Density, by material and method

Nb3O7F (Cmmm)
- calculated, DFT (PBE): 5.026 g/cm³
- calculated, r2SCAN meta-GGA: 4.35 g/cm³
- experiment: 4.37 g/cm³ (orthorhombic, calculated from X-ray cell)

Cs2TlMoF6 (Fm-3m)
- calculated, r2SCAN+U: 5.4 g/cm³
- calculated, r2SCAN meta-GGA: 5.435 g/cm³
- calculated, DFT (PBE): 5.168 g/cm³
- experiment: 5.32 g/cm³ (elpasolite, powder)

CdI2-type MgBr2 (P-3m1)
- calculated, HSE06+D3: 3.99 g/cm³
- calculated, PBE+D3(BJ): 3.874 g/cm³
- calculated, r2SCAN+rVV10: 3.85 g/cm³
- calculated, vdW-DF3-opt2: 3.87 g/cm³
- experiment: 3.72 g/cm³ (given as specific gravity)
- experiment: 3.7 g/cm³ (298 K)
- experiment: 3.722 g/cm³

Ni4B3 (C2/c)
- calculated, DFT (PBE): 7.413 g/cm³
- calculated, r2SCAN meta-GGA: 7.6 g/cm³
- calculated, DFT-LDA: 7.846 g/cm³
- calculated, DFT (PBEsol): 7.663 g/cm³
- experiment: 7.43 g/cm³ (monoclinic, theoretical density from lattice)

In4(P2S6)3 (P21/c)
- calculated, r2SCAN+rVV10: 3.23 g/cm³
- experiment: 3.24 g/cm³ (low-temperature monoclinic, single crystal)

Bi2O2(TeO3) (Aem2)
- calculated, r2SCANh: 7.79 g/cm³
- calculated, PBE0: 7.65 g/cm³
- calculated, r2SCAN meta-GGA: 7.75 g/cm³
- calculated, HSE06+D3: 8.13 g/cm³
- calculated, HSE06 hybrid DFT: 7.63 g/cm³
- experiment: 7.78 g/cm³ (smirnite, specific gravity)

W18O49 (P2/m)
- calculated, r2SCAN+U: 7.66 g/cm³
- calculated, r2SCAN meta-GGA: 7.7 g/cm³
- calculated, r2SCAN+U+rVV10: 7.71 g/cm³
- experiment: 7.78 g/cm³ (γ-tungsten oxide (WO2.72), monoclinic, X-ray)
- experiment: 7.7 g/cm³ (single crystal, whiskers)

Cu3Sn (Pmmn)
- calculated, optB88-vdW: 8.71 g/cm³
- calculated, DFT (PBE): 8.766 g/cm³
- calculated, BEEF-vdW: 8.55 g/cm³
- experiment: 8.9 g/cm³ (orthorhombic Cu3Ti type)